Calculated properties

We ran r2SCAN with semicore states on an In atom (bonded to 6 O at 2.12 to 2.29 Å) in amorphous multicomponent oxide with In, Ga and Zn cations in a mole ratio of 2:1:3 (quenched, defect-free, sample ID 4) (remark: such values missed their lab check, which had only other elements; a learned potential made the glass) and found that its ¹¹⁵In C_Q is -150 MHz.

We ran HSE06 on r2SCAN geometries on the recoil ejection of F from the surface of Si0.5Ge0.5(100)-(2×1), with one H on each dimer atom, then modified (added HF: 2.4 per nm²) (kick along the outward normal to the F atom, which has 1 F-Si bond to the surface and is outermost, 1.22 nm² cell at 0 K) (remark: not checked against measurements) and found that its rigid dissociation energy for loss of neutral F (no atoms relaxed) is 6.58 eV.

We ran G0W0@ωB97X-D3(BJ)//ωB97X-D3(BJ) on gaseous AlBr (name: aluminium monobromide) and found that its EB of occupied level 1 (numbered from the HOMO, degenerate levels grouped) is 9.2 eV.

When indium gallium oxide (amorphous, 1 In per 1 Ga) (quenched, defect-free, sample ID 6) is calculated with r2SCAN ΔSCF (remark: such values missed their lab check; a learned potential made the glass), the avg. O 1s − In 3d BE separation shift (sample minus In2O3 crystal) is 0.09 eV and the change in the average O 1s − Ga 2p binding energy difference relative to crystalline β-Ga2O3 is -0.22 eV.

When a 3-atom Sb cluster on bare C54-TiSi2(001) (lowest form found, including any reaction with the surface) is calculated with PBEsol (remark: the same calculation in r2SCAN+rVV10 missed its lab check; it reacts with the surface, and a lower structure may well be missing; the thin slab distorts; the surface is metastable, as it has a lower form), the energy gain per atom on clustering of isolated adatoms (positive if clustering is favorable) is -0.30 eV and the per-atom atomisation energy of the adsorbed cluster into gas-phase atoms, leaving the clean slab is 4.06 eV.

When the reaction Ru(C6H6)(chd)* → Ru(cyclo[CH2CHCHCHCHCH])(C6H6)* + H* on Al-terminated RuAl(100) precovered with 16.1 H per nm² (1.61 nm² cell, chd: 1,3-cyclohexadiene) is calculated with optB88-vdW//rev-vdW-DF2 (remark: the same calculation in rev-vdW-DF2 missed its lab check on clean surfaces' barriers; DFT didn't follow the whole path), the Ea from the adsorbed reactant is 1.82 eV.

When a complex of niobium incorporated on the hafnium sublattice and a vacant oxygen site (NbHf–VO) in baddeleyite-type HfO2 (charge state -2, total spin 1/2, O site with CN = 4 (avg. O–Hf 2.20 Å), point group ≈ C1) is calculated with DD-PBE0 on HSE06 geometries, the N↑ − N↓ summed over all Hf atoms is 0.00 electrons, the N↑ − N↓ summed over all Nb atoms is 0.80 electrons and the N↑ − N↓ summed over all O atoms is 0.20 electrons.

When technetium on a lattice site (TcC) in diamond (C) (charge +1, spin 1, about Td symmetry, nucleus: Tc with 12 C at 1.84 to 2.58 Å, part of the defect and with the most spin) is calculated with r2SCAN on HSE06 geometries (remark: not checked against measurements), the e²qQ/h of ⁹⁹Tc is 0.00 MHz.